Compound; System; Functional; Remark; Mean anion displacement relative to the cations [Å]; Average dynamical charge per anion along the switching path [e]
polar Pca2₁ phase of HfO2 with 12.5 cat.% La and F on 6.25% of anion sites; zero external stress, single Hf28La4O60F4 SQS cell, concerted ferroelectric switching via tetragonal geometry; r²SCAN+rVV10; the tetragonal structure is distorted; 0.520; -1.82
ZrO2:Ge (polar orthorhombic, Pca2_1) with Ge on 3.12% of cation sites and 3.12% of O sites vacant, the vacancies uncompensated; zero external stress, one special quasi-random Zr31GeO62 cell, domain-wall-free switching with interchange of the spacer and polar layers; r²SCAN+rVV10; -; 0.550; -2.06
Ce-alloyed polar Pca2₁ HfO2 with Ce on 6.25% of cation sites; -1% biaxially strained (001) film, disorder represented by a single Hf30Ce2O64 SQS, concerted polarization flip, polar and spacer layers exchanging roles; r²SCAN+rVV10; -; 0.571; -1.98
Sc-doped polar orthorhombic (Pca2_1) ZrO2 with Sc on 6.25% of cation sites, compensating vacancies on 1.56% and uncompensated vacancies on 1.56% of the O sites; zero external stress, one special quasi-random Zr30Sc2O62 cell, domain-wall-free switching with interchange of the spacer and polar layers; r²SCAN+rVV10; -; 0.551; -2.10
Sn-alloyed polar Pca2₁ HfO2 with Sn on 6.25% of cation sites; cell relaxed to zero stress, single Hf30Sn2O64 SQS, all units switched together through Pbcm, oxygen penetrating the cation planes; r²SCAN+rVV10; -; 0.699; -2.05
Ge-alloyed polar Pca2₁ Hf0.5Zr0.5O2 with Ge on 6.25% of cation sites; -1% biaxially strained (111) film, disorder represented by a single Hf15Zr15Ge2O64 SQS, concerted polarization flip, polar and spacer layers exchanging roles; r²SCAN+rVV10; -; 0.498; -1.93
Y-doped polar orthorhombic (Pca2_1) Hf0.5Zr0.5O2 with Y on 6.25% of cation sites, compensating vacancies on 1.56% and uncompensated vacancies on 3.12% of the O sites; cell relaxed to zero stress, single Hf15Zr15Y2O61 SQS, all units switched together through Pbcm, oxygen penetrating the cation planes; r²SCAN+rVV10; -; 0.725; -2.02
polar orthorhombic (Pca21) ZrO2 with Sn on 3.12% of the cation sites and uncompensated vacancies on 1.56% of the O sites; stress-free, one quasi-random Zr31SnO63 cell, uniform polarization reversal with the polar and spacer layers swapping roles; r²SCAN+rVV10; -; 0.555; -1.98
(Ca, Si)-codoped w-AlN with Ca on 8.33% and Si on 8.33% of cation sites; (0001) film, -3% biaxial strain, Al40Ca4Si4N48 SQS cell, homogeneous polarization switching via the h-BN-like structure; r²SCAN+rVV10; -; 1.303; -2.91
Ge-alloyed polar Pca2₁ ZrO2 with Ge on 6.25% of cation sites; (001) film, +2% biaxial strain, Zr30Ge2O64 SQS cell, homogeneous polarization switching via Pbcm with O crossing the cation planes; r²SCAN+rVV10; -; 0.850; -2.07
polar orthorhombic (Pca21) ZrO2 with Gd on 6.25% of the cation sites and compensating vacancies on 1.56% of the O sites; (111) film at +1% biaxial strain, one quasi-random Zr30Gd2O63 cell, uniform polarization reversal with oxygen crossing the cation planes, through Pbcm; r²SCAN+rVV10; -; 0.759; -2.00
polar orthorhombic (Pca21) ZrO2 with Ga on 12.5% of the cation sites and compensating vacancies on 3.12% of the O sites; cell relaxed to zero stress, single Zr28Ga4O62 SQS, all units switched together through Pbcm, oxygen penetrating the cation planes; r²SCAN+rVV10; "the polar phase is strongly distorted; includes an atom's hop to another site"; 0.841; -2.00